DFT results

transition-state theory on optB88-vdW//r2SCAN+rVV10 gives W(CO)6 adsorbed on a full inhibitor layer of aniline (bound by aniline → C6H6N* + ½ H2; 2.7 per nm²), less one molecule per cell, on clean W(110) (1.48 nm² surface unit cell) (remark: not checked against measurements; with estimated vibrations) a log10 k_des (k_des in s⁻¹) for desorption of the intact molecule at 150 °C of 11.6.
r2SCAN+rVV10 predicts that Mo(CO)6 adsorbed on a full inhibitor layer of thiophene (bound by thiophene → C4H3S* + ½ H2; 3.9 per nm²), less one molecule per cell, on bare TiN(100) surface (1.78 nm² surface unit cell) has a shortest adsorbate–surface O–Ti distance (O of the adsorbate, Ti of the surface) of 2.29 Å, a height of the precursor's Mo relative to the undisturbed layer's topmost non-H atom of -0.1 Å and a net QTAIM (Bader) charge of the adsorbed species of -0.14 e.
r2SCAN+rVV10 predicts that the reaction [C8H18O3P]* + HfCl4 → Cl* + [C8H18O3P]HfCl3* at a full inhibitor layer of octylphosphonic acid (bound by OctPO3H2 → PC8H18O3* + ½ H2; 5.7 per nm²) on clean Ru(0001) (1.57 nm² surface unit cell) (remark: not checked against measurements; a lower path may exist; the top may be a constrained point on the way into the layer) has a ΔE‡ relative to the separated reactants of 3.14 eV.
transition-state theory on r2SCAN+rVV10 predicts that the reaction Ru(chd)(CO)3 → Ru(chd)(CO)2* + CO* (Ru(chd)(CO)3 = tricarbonyl(1,3-cyclohexadiene)ruthenium) at a full inhibitor layer of butanethiol (bound by BuSH → C4H9S* + ½ H2; 6.1 per nm²), less one molecule per cell, on clean Cu(111) (1.48 nm² surface unit cell, gas-phase pressure of 10 Pa) (remark: not checked against measurements; with estimated vibrations) has a base-10 logarithm of the Arrhenius A factor for reaction from the adsorbed precursor state in s⁻¹ at 250 °C of 12.5 and a log10 of the forward rate constant from the adsorbed state (s⁻¹) at 250 °C of -10.4.
transition-state theory on optB88-vdW//r2SCAN+rVV10 gives the reaction O-H* + HfCp2Me2 → O-Hf(C5H5)2Me* + CH4 (HfCp2Me2 = bis(cyclopentadienyl)dimethylhafnium) at a full inhibitor layer of butanethiol (bound by BuSH + OH* → C4H9S* + H2O; 3.3 per nm²), less one molecule per cell, on amorphous HfO2 with 6.7 OH/nm² (1.19 nm² surface unit cell, gas-phase pressure of 10 Pa) (remark: not checked against measurements; from a constrained structure, not a true saddle; one patch of a glass that a learned potential made; the top may be a constrained point on the way into the layer; with estimated vibrations) a common logarithm of the net per-site reaction rate in s⁻¹ at 350 °C, competition from other reactions ignored of 1.7.
transition-state theory on rev-vdW-DF2//r2SCAN+rVV10 (no better than guessing on published processes) gives the initial uptake of tetraisopropoxohafnium with no inhibitor on bare Cu(111) versus β-Si3N4(0001) with 6.0 OH and 6.0 NH per nm² (precursor at 10 Pa) (remark: this method missed its lab check on sticking probabilities; first steps on ideal surfaces, not a film's selectivity; the limits are for a further step that takes 1 s or no time; the slab has a lower form; this approach missed its lab check on selectivity; uptake on Cu(111) may be too high) a lower-bound estimate of the decadic logarithm of the uptake-rate ratio of Cu(111) to hydroxylated Si3N4 at 150 °C of -1.2, a lower-bound estimate of the decadic logarithm of the uptake-rate ratio of Cu(111) to hydroxylated Si3N4 at 250 °C of -2.3 and a lower-bound estimate of the decadic logarithm of the uptake-rate ratio of Cu(111) to hydroxylated Si3N4 at 350 °C of -2.4.
transition-state theory on r2SCAN+rVV10 gives the reaction N-H* + RuCp2 → N-Ru(C5H5)* + CpH (RuCp2 = bis(cyclopentadienyl)ruthenium) on amorphous Si3N4 slab terminated by F (4.3 per nm²) and NH (4.3 per nm²) (1.16 nm² surface unit cell, gas-phase pressure of 10 Pa) (remark: not checked against measurements; its edge-sharing tetrahedra may be unusually reactive; one patch of a glass that a learned potential made; the slab has a lower form) an Arrhenius-form activation energy for release of the gaseous product from the surface at 250 °C of 1.71 eV, a log10 of the pre-exponential factor for product desorption in s⁻¹ at 250 °C of 19.1 and a log10 k in s⁻¹ for the product desorption step at 250 °C of 2.7.
optB88-vdW//r2SCAN+rVV10 predicts that the reaction RuCp2 → C10H9Ru* + H* (by C-H scission, on the surface's metal atoms; RuCp2 = bis(cyclopentadienyl)ruthenium) on Mo(110) with a (2×1) array of threefold-coordinated O adatoms at a coverage of 0.5 ML (1.12 nm² surface unit cell) (remark: r2SCAN+rVV10 missed its lab check on barriers) has an ETS − EIS, with the adsorbed state as initial state (IS) of 0.85 eV and a ΔE‡ relative to the separated reactants of 0.04 eV.
optB88-vdW//r2SCAN+rVV10 predicts that the reaction OMe* + MoCl5 → Cl* + MoCl4(OMe) on low-cristobalite SiO2(101) carrying 4.9 surface-bound OCH3 species per nm² (1.63 nm² surface unit cell) (remark: not checked against measurements) has a reaction energy before product desorption, relative to the separated reactants of -0.77 eV, a ΔEr for non-interacting reactants going to non-interacting products of 0.06 eV and a by-product desorption energy of 0.82 eV.
HSE06-D3(BJ)//r2SCAN+rVV10 gives the reaction O-H* + HfCp(NMe2)3 → O-Hf(C5H5)(NMe2)2* + HNMe2 (HfCp(NMe2)3 = (cyclopentadienyl)tris(dimethylamido)hafnium) on (0001)-oriented hexagonal La2O3 with a hydroxyl-terminated surface carrying 10.0 OH sites per nm² (1.20 nm² surface unit cell) (remark: r2SCAN+rVV10 missed its lab check on barriers; includes a rearrangement of the surface; the slab has a lower form; the surface has many forms, and lower ones may exist) an ETS − EIS, with the adsorbed state as initial state (IS) of 0.30 eV.
optB88-vdW//r2SCAN+rVV10 gives the reaction Si-H* + HfCl4 → Si-HfCl3* + HCl on Si(100)-(2×1), with one NH2 and one H on each dimer, and every NH2 on the same side of the row (1.18 nm² cell) (remark: not checked against measurements) a reaction energy before product desorption, relative to the separated reactants of 0.35 eV, a ΔEr for non-interacting reactants going to non-interacting products of 0.75 eV, a reaction energy from the separated reactants to the separated products, with the surface annealed of 0.59 eV and a by-product desorption energy of 0.40 eV.
HSE06-D3(BJ)//r2SCAN+rVV10 predicts that the reaction Ru(chd)(CO)2* + H2 → Ru(chd)(CO)(H2)* + CO on amorphous Ta2O5 with 4.7 OH/nm² after Ru(chd)(CO)3 → Ru(chd)(CO)2* + CO (1.27 nm² surface unit cell) (remark: not checked against measurements; one patch of a glass that a learned potential made; the ligand could probably leave far faster unaided; the precursor's own reaction is doubtful; the slab has a lower form) has an ETS − EIS, with the adsorbed state as initial state (IS) of 1.67 eV and a ΔE‡ relative to the separated reactants of 1.55 eV.